Task: estimate the LDA result for the (100) CrMoNb6 surface (I4/mmm, No. 139) (thickness t = 11.3 Å).
Answer: computed bandgap energy 0.0 eV

Q: What does HSEsol give for AlRu4Ta2Ti (P4/mmm, No. 123)?
A: The computed bandgap energy is 0.0 eV.

Q: What does PBEsol+D3(BJ)+SOC give for Ga2SeS (R3m)?
A: The computed bandgap energy is 1.2 eV.

Q: What does vdW-DF2 give for a (110)-oriented film of NbO (~10 Å thick, outermost Nb replaced by W)?
A: The computed bandgap energy is 0.0 eV.